Computed values

Formula, Case, Theory, Remark, Result
the reaction CHCCHCCHCHO* + O* → CHCCHCCHCO* + OH* on Ru(0001), -, optB88-vdW//rev-vdW-DF2, not checked against measurements, "energy change of the surface reaction, each species adsorbed on its own 0.26 eV"
gaseous TaH3⁻, anion of: tantalum trihydride, ωB97M-V//ωB97X-D3(BJ), -, lowest-energy spin multiplicity 4